Computed values

compound, case, theory, remark, quadrupole coupling C_Q of ¹⁷O [MHz]
amorphous InGaZnO4, "O atom (bonded to 1 In and 2 Ga; 3.62 Å from the defect) at an O vacancy holding one H (charge -1; as H on metal; the missing O was bonded to 3 In and 1 Zn; nearest metals Zn at 1.6 Å, In at 2.0 Å, In at 2.3 Å, In at 2.5 Å and Ga at 3.6 Å)", HSE06 on r²SCAN geometries, "such values missed their lab check; a learned potential made the glass; metals trap two of the electrons, and in HSE06 such forms are almost never as stable as charge +1", 5.84